tetragonal CdPbP₈ (No. 129), temperature: 300 | Boltzmann equation in PET-MAD, on a structure that the potential relaxed and DFT didn't | MLIP-BTE ⟨κ_lat⟩ at room temperature 2.06 W/(m·K) | largest principal value of the lattice thermal conductivity tensor at room temperature (machine learning interatomic potential, phonon BTE) 2.69 W/(m·K) | smallest principal value of the MLIP-based BTE lattice thermal conductivity tensor at room temperature 0.79 W/(m·K) | ratio of largest to smallest principal lattice thermal conductivity at room temperature from the phonon Boltzmann equation with a machine-learnt potential 3.39 | MLIP-BTE average κ_lat at room temperature with no isotope scattering 2.06 W/(m·K) | mean relative phonon linewidth at room temperature (BTE, machine-learning potential) 2.04 %
tetragonal Mg₄CdZnAs₄ (No. 110), temperature: 300 | Boltzmann equation in PET-MAD, on a structure that the potential relaxed and DFT didn't | MLIP-BTE ⟨κ_lat⟩ at room temperature 0.85 W/(m·K) | largest principal value of the lattice thermal conductivity tensor at room temperature (machine learning interatomic potential, phonon BTE) 0.90 W/(m·K) | smallest principal value of the MLIP-based BTE lattice thermal conductivity tensor at room temperature 0.76 W/(m·K) | ratio of largest to smallest principal lattice thermal conductivity at room temperature from the phonon Boltzmann equation with a machine-learnt potential 1.18 | MLIP-BTE average κ_lat at room temperature with no isotope scattering 0.85 W/(m·K) | mean relative phonon linewidth at room temperature (BTE, machine-learning potential) 3.47 %
orthorhombic ZnGeN₂ (No. 33), temperature: 300 | Boltzmann equation in PET-MAD, on a structure that the potential relaxed and DFT didn't | MLIP-BTE ⟨κ_lat⟩ at room temperature 66.52 W/(m·K) | largest principal value of the lattice thermal conductivity tensor at room temperature (machine learning interatomic potential, phonon BTE) 70.71 W/(m·K) | smallest principal value of the MLIP-based BTE lattice thermal conductivity tensor at room temperature 62.62 W/(m·K) | ratio of largest to smallest principal lattice thermal conductivity at room temperature from the phonon Boltzmann equation with a machine-learnt potential 1.13 | MLIP-BTE average κ_lat at room temperature with no isotope scattering 72.57 W/(m·K) | mean relative phonon linewidth at room temperature (BTE, machine-learning potential) 0.70 %
rhombohedral YScCSe (No. 160), temperature: 300 | Boltzmann equation in PET-MAD, on a structure that the potential relaxed and DFT didn't | MLIP-BTE ⟨κ_lat⟩ at room temperature 7.49 W/(m·K) | largest principal value of the lattice thermal conductivity tensor at room temperature (machine learning interatomic potential, phonon BTE) 8.22 W/(m·K) | smallest principal value of the MLIP-based BTE lattice thermal conductivity tensor at room temperature 7.13 W/(m·K) | ratio of largest to smallest principal lattice thermal conductivity at room temperature from the phonon Boltzmann equation with a machine-learnt potential 1.15 | MLIP-BTE average κ_lat at room temperature with no isotope scattering 7.70 W/(m·K) | mean relative phonon linewidth at room temperature (BTE, machine-learning potential) 1.75 %
orthorhombic RbNa₂AgSc₂Te₅ (No. 63), temperature: 300 | Boltzmann equation in PET-MAD, on a structure that the potential relaxed and DFT didn't | MLIP-BTE ⟨κ_lat⟩ at room temperature 0.78 W/(m·K) | largest principal value of the lattice thermal conductivity tensor at room temperature (machine learning interatomic potential, phonon BTE) 1.07 W/(m·K) | smallest principal value of the MLIP-based BTE lattice thermal conductivity tensor at room temperature 0.53 W/(m·K) | ratio of largest to smallest principal lattice thermal conductivity at room temperature from the phonon Boltzmann equation with a machine-learnt potential 2.01 | MLIP-BTE average κ_lat at room temperature with no isotope scattering 0.79 W/(m·K) | mean relative phonon linewidth at room temperature (BTE, machine-learning potential) 4.26 %
orthorhombic GaO (No. 36), temperature: 300 | Boltzmann equation in PET-MAD, on a structure that the potential relaxed and DFT didn't | MLIP-BTE ⟨κ_lat⟩ at room temperature 16.91 W/(m·K) | largest principal value of the lattice thermal conductivity tensor at room temperature (machine learning interatomic potential, phonon BTE) 19.38 W/(m·K) | smallest principal value of the MLIP-based BTE lattice thermal conductivity tensor at room temperature 12.41 W/(m·K) | ratio of largest to smallest principal lattice thermal conductivity at room temperature from the phonon Boltzmann equation with a machine-learnt potential 1.56 | MLIP-BTE average κ_lat at room temperature with no isotope scattering 17.13 W/(m·K) | mean relative phonon linewidth at room temperature (BTE, machine-learning potential) 0.97 %
tetragonal ZnHfN₂ (No. 115), temperature: 300 | Boltzmann equation in PET-MAD, on a structure that the potential relaxed and DFT didn't | MLIP-BTE ⟨κ_lat⟩ at room temperature 42.14 W/(m·K) | largest principal value of the lattice thermal conductivity tensor at room temperature (machine learning interatomic potential, phonon BTE) 48.67 W/(m·K) | smallest principal value of the MLIP-based BTE lattice thermal conductivity tensor at room temperature 29.09 W/(m·K) | ratio of largest to smallest principal lattice thermal conductivity at room temperature from the phonon Boltzmann equation with a machine-learnt potential 1.67 | MLIP-BTE average κ_lat at room temperature with no isotope scattering 45.37 W/(m·K) | mean relative phonon linewidth at room temperature (BTE, machine-learning potential) 0.56 %
orthorhombic Mg₂Fe₂Te₂O₉ (No. 55), temperature: 300 | Boltzmann equation in PET-OMat, on a structure that the potential relaxed and DFT didn't | MLIP-BTE ⟨κ_lat⟩ at room temperature 2.21 W/(m·K) | largest principal value of the lattice thermal conductivity tensor at room temperature (machine learning interatomic potential, phonon BTE) 2.50 W/(m·K) | smallest principal value of the MLIP-based BTE lattice thermal conductivity tensor at room temperature 1.95 W/(m·K) | ratio of largest to smallest principal lattice thermal conductivity at room temperature from the phonon Boltzmann equation with a machine-learnt potential 1.28 | MLIP-BTE average κ_lat at room temperature with no isotope scattering 2.21 W/(m·K) | mean relative phonon linewidth at room temperature (BTE, machine-learning potential) 3.30 %
tetragonal Ag₂CdSnSe₄ (No. 82), temperature: 300 | Boltzmann equation in PET-MAD, on a structure that the potential relaxed and DFT didn't | MLIP-BTE ⟨κ_lat⟩ at room temperature 0.42 W/(m·K) | largest principal value of the lattice thermal conductivity tensor at room temperature (machine learning interatomic potential, phonon BTE) 0.43 W/(m·K) | smallest principal value of the MLIP-based BTE lattice thermal conductivity tensor at room temperature 0.40 W/(m·K) | ratio of largest to smallest principal lattice thermal conductivity at room temperature from the phonon Boltzmann equation with a machine-learnt potential 1.08 | MLIP-BTE average κ_lat at room temperature with no isotope scattering 0.42 W/(m·K) | mean relative phonon linewidth at room temperature (BTE, machine-learning potential) 7.95 %
BaCaMgWN4 (P-1), temperature: 300 | Boltzmann equation in PET-OMat, on a structure that the potential relaxed and DFT didn't | MLIP-BTE ⟨κ_lat⟩ at room temperature 1.59 W/(m·K) | largest principal value of the lattice thermal conductivity tensor at room temperature (machine learning interatomic potential, phonon BTE) 1.82 W/(m·K) | smallest principal value of the MLIP-based BTE lattice thermal conductivity tensor at room temperature 1.31 W/(m·K) | ratio of largest to smallest principal lattice thermal conductivity at room temperature from the phonon Boltzmann equation with a machine-learnt potential 1.39 | MLIP-BTE average κ_lat at room temperature with no isotope scattering 1.59 W/(m·K) | mean relative phonon linewidth at room temperature (BTE, machine-learning potential) 3.31 %
orthorhombic CsTlCd₂As₂Se₆ (No. 31), temperature: 300 | Boltzmann equation in PET-MAD, on a structure that the potential relaxed and DFT didn't | MLIP-BTE ⟨κ_lat⟩ at room temperature 0.42 W/(m·K) | largest principal value of the lattice thermal conductivity tensor at room temperature (machine learning interatomic potential, phonon BTE) 0.48 W/(m·K) | smallest principal value of the MLIP-based BTE lattice thermal conductivity tensor at room temperature 0.36 W/(m·K) | ratio of largest to smallest principal lattice thermal conductivity at room temperature from the phonon Boltzmann equation with a machine-learnt potential 1.33 | MLIP-BTE average κ_lat at room temperature with no isotope scattering 0.42 W/(m·K) | mean relative phonon linewidth at room temperature (BTE, machine-learning potential) 4.19 %
cubic Lu₂MgO₄ (No. 227), temperature: 300 | Boltzmann equation in PET-OMat, on a structure that the potential relaxed and DFT didn't | MLIP-BTE ⟨κ_lat⟩ at room temperature 12.47 W/(m·K) | largest principal value of the lattice thermal conductivity tensor at room temperature (machine learning interatomic potential, phonon BTE) 12.47 W/(m·K) | smallest principal value of the MLIP-based BTE lattice thermal conductivity tensor at room temperature 12.47 W/(m·K) | ratio of largest to smallest principal lattice thermal conductivity at room temperature from the phonon Boltzmann equation with a machine-learnt potential 1.00 | MLIP-BTE average κ_lat at room temperature with no isotope scattering 12.50 W/(m·K) | mean relative phonon linewidth at room temperature (BTE, machine-learning potential) 2.01 %
monoclinic Ga₂GeO₅ (No. 11), temperature: 300 | Boltzmann equation in PET-MAD, on a structure that the potential relaxed and DFT didn't | MLIP-BTE ⟨κ_lat⟩ at room temperature 3.34 W/(m·K) | largest principal value of the lattice thermal conductivity tensor at room temperature (machine learning interatomic potential, phonon BTE) 5.80 W/(m·K) | smallest principal value of the MLIP-based BTE lattice thermal conductivity tensor at room temperature 1.88 W/(m·K) | ratio of largest to smallest principal lattice thermal conductivity at room temperature from the phonon Boltzmann equation with a machine-learnt potential 3.08 | MLIP-BTE average κ_lat at room temperature with no isotope scattering 3.35 W/(m·K) | mean relative phonon linewidth at room temperature (BTE, machine-learning potential) 6.14 %
La3SbO3 (C2/c), temperature: 300 | Boltzmann equation in PET-MAD, on a structure that the potential relaxed and DFT didn't | MLIP-BTE ⟨κ_lat⟩ at room temperature 2.90 W/(m·K) | largest principal value of the lattice thermal conductivity tensor at room temperature (machine learning interatomic potential, phonon BTE) 3.71 W/(m·K) | smallest principal value of the MLIP-based BTE lattice thermal conductivity tensor at room temperature 1.55 W/(m·K) | ratio of largest to smallest principal lattice thermal conductivity at room temperature from the phonon Boltzmann equation with a machine-learnt potential 2.40 | MLIP-BTE average κ_lat at room temperature with no isotope scattering 2.91 W/(m·K) | mean relative phonon linewidth at room temperature (BTE, machine-learning potential) 1.79 %
cubic Mg₃Pt₄Be₁₆Cd (No. 215), temperature: 300 | Boltzmann equation in PET-MAD, on a structure that the potential relaxed and DFT didn't | MLIP-BTE ⟨κ_lat⟩ at room temperature 8.70 W/(m·K) | largest principal value of the lattice thermal conductivity tensor at room temperature (machine learning interatomic potential, phonon BTE) 8.70 W/(m·K) | smallest principal value of the MLIP-based BTE lattice thermal conductivity tensor at room temperature 8.70 W/(m·K) | ratio of largest to smallest principal lattice thermal conductivity at room temperature from the phonon Boltzmann equation with a machine-learnt potential 1.00 | MLIP-BTE average κ_lat at room temperature with no isotope scattering 8.78 W/(m·K) | mean relative phonon linewidth at room temperature (BTE, machine-learning potential) 1.01 %
monoclinic La₃AsO₃ (No. 15), temperature: 300 | Boltzmann equation in PET-MAD, on a structure that the potential relaxed and DFT didn't | MLIP-BTE ⟨κ_lat⟩ at room temperature 4.83 W/(m·K) | largest principal value of the lattice thermal conductivity tensor at room temperature (machine learning interatomic potential, phonon BTE) 6.18 W/(m·K) | smallest principal value of the MLIP-based BTE lattice thermal conductivity tensor at room temperature 2.58 W/(m·K) | ratio of largest to smallest principal lattice thermal conductivity at room temperature from the phonon Boltzmann equation with a machine-learnt potential 2.40 | MLIP-BTE average κ_lat at room temperature with no isotope scattering 4.83 W/(m·K) | mean relative phonon linewidth at room temperature (BTE, machine-learning potential) 1.53 %